DFT-r2SCAN gives a vacant O site with 2 N occupying 2 adjacent O sites, near the amorphous HfO₂/amorphous In₂O₃ interface (d_int = 0.6 Å (in a-In₂O₃, from interface #1)) (remark: one site in one model; one charge is only metastable; the glass itself may hold the carrier; includes a wider rearrangement of the stack; the same calculation in HSE06 missed its lab check) a Fermi level above the amorphous In₂O₃ VBM at which charge states +1 and 0 have equal formation energy of 1.90 eV.